amorphous In-Ga-Zn oxide (In:Ga:Zn = 1:1:4), O atom (neighbours Zn at 1.91 Å (which has 4 O), Zn at 1.93 Å (4 O), Zn at 2.02 Å (3 O), Zn at 2.14 Å (3 O); 2.83 Å from the defect) at an O vacancy (charge 0; the missing O was bonded to 4 Zn; nearest metals Zn at 1.7 Å, Zn at 1.9 Å, Zn at 1.9 Å, Zn at 3.0 Å and In at 3.4 Å) by r²SCAN ΔSCF (remark: not checked against measurements; a learned potential made the glass) → O 1s binding energy relative to the average for oxygen in the defect-free film -0.46 eV
adsorbate-free Cu (111) facet, O atom (bonded to S, and to Cu of the surface) of intact adsorbed MeSO3H, areal coverage of 1.14 per square nanometer by RPBE ΔSCF on r²SCAN+rVV10 geometries (remark: not checked against measurements) → core-level O 1s binding-energy shift (relative to O bonded to S in gaseous MeSO3H, after adding the adsorbate-free surface's work function) -1.54 eV
amorphous In-Ga-Zn oxide (In:Ga:Zn = 3:1:2), O atom (of a hydroxyl; neighbours Zn at 2.02 Å (which has 4 O), In at 2.24 Å (5 O); H at 0.985 Å; 0.98 Å from the defect) at interstitial H (charge -1; as a hydroxyl; nearest metals Zn at 2.4 Å, Zn at 2.4 Å, Zn at 2.6 Å, In at 2.6 Å and In at 2.7 Å) by HSE06 ΔSCF on r²SCAN geometries (remark: a learned potential made the glass; it may ionize in a larger cell; metals trap two of the electrons, and in HSE06 such forms are almost never as stable as charge +1; without the cell's charged background, about 0.2 eV higher per unit of positive charge) → O 1s binding energy relative to the average for oxygen in the defect-free film 0.83 eV
amorphous In-Zn oxide (In:Zn = 1:3), O atom (of a hydroxyl; neighbours In at 2.25 Å (which has 5 O), In at 2.27 Å (6 O), In at 2.34 Å (6 O); H at 0.994 Å; 0.99 Å from the defect) at interstitial H (charge -1; as a hydroxyl; nearest metals Zn at 2.6 Å, In at 2.7 Å, In at 2.8 Å, Zn at 2.9 Å and Zn at 2.9 Å) by HSE06 ΔSCF on r²SCAN geometries (remark: a learned potential made the glass; it may ionize in a larger cell; metals trap two of the electrons, and in HSE06 such forms are almost never as stable as charge +1; without the cell's charged background, about 0.2 eV higher per unit of positive charge) → O 1s binding energy relative to the average for oxygen in the defect-free film 1.26 eV